First-principles data

| Formula | Space group | System | Functional | Remark | Result |
|---|---|---|---|---|---|
| HfTi3N4 | Cmmm | +2% biaxial strain parallel to (001) | PBEsol | - | lattice constant a 6.176 Å; b-axis lattice constant 8.751 Å; c-axis length 3.001 Å; crystallographic density D_x 7.741 g/cm³; average distance from each atom to its closest neighbor 2.144 Å; shortest bond length from Hf to its first coordination sphere 2.189 Å |
| YScInN3 | P3m1 | - | PBEsol | doubtful | hole effective mass (harmonic mean over directions) 0.414 m_0 |
| GaAl | Pm-3m | - | SevenNet-0 (machine-learned potential) | - | energy difference ΔE with respect to the Cm phase 37.80 meV per atom |
| SiSn | I-4m2 | at 2 GPa | LDA | - | volume 20.5 Å³/atom |
| Lu2GaAlO6 | Cm | - | PBEsol | - | mean distance between the Lu site and its first-shell neighbors 2.191 Å |
| TaNb3N4 | P-6m2 | +1.6% uniaxial strain along [11-20], other dimensions held | PBE | - | calculated E_gap 0.00 eV |
| BaCaW2O8 | I-4 | -1% biaxial strain parallel to (001) | HSE06@PBE | - | calculated E_gap 6.11 eV |
| BaSrZr2O6 | R3m | +1.5% biaxial strain parallel to (0001) | PBEsol | - | strain component in the direction normal to (0001) -1.242 % |